Computed values

Calculations on Sb diffusion by exchange with a vacancy in ruthenium silicide RuSi (Pm3̄m) (substituting for Si, as a complex with a vacant Si site) with PBEsol on r²SCAN geometries (remark: not checked against measurements) yield a solute–vacancy binding enthalpy at 0 K (positive when the pair is bound) of 0.53 eV.

Calculations on an O atom (bonded to 3 In; 3.76 Å from the defect) at an O vacancy holding one H (charge +1; as H on metal; the missing O was bonded to 3 In; nearest metals In at 2.0 Å, In at 2.3 Å, In at 2.4 Å, In at 3.1 Å and In at 3.2 Å) in amorphous ternary oxide containing indium and zinc in a mole ratio of 2 to 1 with HSE06 on r²SCAN geometries (remark: such values missed their lab check; a learned potential made the glass; the structure isn't a minimum in HSE06) yield a ¹⁷O quadrupole coupling C_Q (eQV_zz/h) of 6.11 MHz.

With DD-PBE0 on HSE06 geometries, we obtain for the In-Be pair (InGa–BeGa) in β-Ga₂O₃ (charge 0, spin 1/2, on the Ga site with 4 O at a mean 1.84 Å and the Ga site with 6 O at a mean 2.00 Å, about C1 symmetry, nucleus: Ga with 4 O at 1.83 to 1.87 Å, 3.15 Å from the atom with the most spin) a CQ(⁶⁹Ga) of 21.5 MHz and a Voronoi atomic spin population ρ of -0.001 electrons.

Calculations on GeH₄ adsorbed on the clean Ti(0001) surface (coverage 0.84 per nm², reacted: split into GeH (on Ti) and 3 × H (on Ti), 3 Ge-H bonds opened) with r²SCAN+rVV10 (remark: this method missed its lab check; the slab's magnetism is unchecked; the slab's magnetism is probably much exaggerated) yield a reactive adsorption energy E_ads vs. gas-phase adsorbate (more negative = stronger binding) of -5.26 eV.

Calculations on an O atom (bonded to P of the surface; accepting an H bond from O) of reacted H2O2 (split into O (on P) and H2O (on In)) on bare InP(110) surface (0.68 nm⁻² coverage) with r²SCAN ΔSCF on r²SCAN+rVV10 geometries (remark: not checked against measurements; other products may be lower) yield an O 1s BE shift (ref. O bound to H and O in H₂O₂ gas) of -6.17 eV, an initial-state contribution to the O 1s core-level shift relative to O bonded to H and O in gaseous H₂O₂ of -2.17 eV and an O 1s final-state shift referenced to the O bonded to O and H in H₂O₂(g) of -4.00 eV.

With r²SCAN ΔSCF on r²SCAN+rVV10 geometries, we obtain for an N atom (bonded to H and 2 C, and to Mo of the surface) of intact adsorbed HNEtMe on clean (110) surface of molybdenum (0.89 nm⁻² coverage) (remark: its lab check passed, but had no case like this) a N 1s BE (vs. EF, one-point calibration to experiment) of 399.90 eV.

Calculations on a C atom (bonded to 3 H and N) of intact adsorbed MeNH2 on clean (010) face of orthorhombic NiSi (Pnma, shortest axis b) (0.89 nm⁻² coverage) with PBEsol ΔSCF on r²SCAN+rVV10 geometries (remark: its lab check passed, but had no case like this; the thin slab distorts; the surface is metastable, as it has a lower form) yield a C 1s BE (vs. EF, one-point calibration to experiment) of 286.62 eV.

With RPBE//r²SCAN+rVV10, we obtain for the reaction Al* + 3 F* + 3 Hhfac(g) → Al vacancy + Al(hfac)3(g) + 3 HF(g) at a top Al atom (originally bonded to 6 F) on α-AlF₃(011̄2), six-coordinated site (simulation cell with a 1.92 nm² cross-section parallel to the surface) (remark: r2SCAN+rVV10 missed its lab check on which materials etch) an overall ΔE per removed atom of 2.86 eV.